crystal	space group	functional	formation energy from the elements [eV atom⁻¹]
Na6NiO4	Cc	r2SCAN+U	-1.36
A15 Nb3Ge	Pm-3n	r2SCAN	-0.33
cubic Co1 Te1 Ti1	F-43m, #216	LDA	-0.49
tetragonal Al2 Cu1 Na1 Te4	I-4, #82	r2SCAN+rVV10	-0.54